Computed values

Q: What does HSE06 give for cubic CrZn12 (Im-3, cubic) (remark: not the ground state)?
A: The density of states N(E) averaged over approximately E_F ± 0.4 eV is 0.305 states/eV per atom, the DOS spin polarization near E_F is 3.72 % and the maximum spin magnetic moment on a single atom is 3.884 Bohr magnetons.

Q: What does BEEF-vdW give for tetragonal Au7Pt (I4/mmm, tetragonal)?
A: The ΔE_f is 0.01 eV atom⁻¹.

Task: estimate the r²SCAN result for rhombohedral SrOsF6 (R-3m, rhombohedral) (on the lattice of BaOsF6).
Answer: maximum spin magnetic moment on a single atom 1.217 Bohr magnetons

Task: estimate the RS-DDH result for monoclinic Mg4WTe3O16 (C2, monoclinic) (-3% biaxial strain in the (001) plane).
Answer: calculated band gap 5.09 eV